Calculated properties

## ordered Zr0.75Ti0.25Rh (P4/mmm)
r2SCAN meta-GGA results
unscreened Drude plasma energy: 4.55 eV
lowest principal unscreened plasma frequency: 4.15 eV
lowest bulk plasmon energy: 11.86 eV
−Re(ε)/Im(ε) at a wavelength of 633 nm: 0.09
fraction of incident sunlight absorbed by an opaque specimen: 40 %
daylight transmittance of a 10 nm film: 29 %

## Rb2Se5 (P212121)
r2SCAN+rVV10 results
compression modulus: 16 GPa

## K2AmTe3O12 (R-3m)
r2SCAN shifted to the HSE06 gap results
photon energy at which the direct absorption coefficient reaches 1 μm⁻¹: 3.29 eV
theoretical absorption threshold measured from the band-gap energy: 0.06 eV
photon energy at which the direct absorption coefficient reaches 10 μm⁻¹: 4.55 eV
α_dir(589 nm): 0.00 per μm
maximum theoretical PV efficiency for a 0.5-micrometer-thick absorber (direct absorption only): 2.0 %

## CsCuC2 (P42/mmc)
r2SCAN meta-GGA results
convex hull distance ΔE_hull: 265 meV per atom
E_coh per atom: 4.73 eV atom⁻¹
density ρ: 3.27 g cm⁻³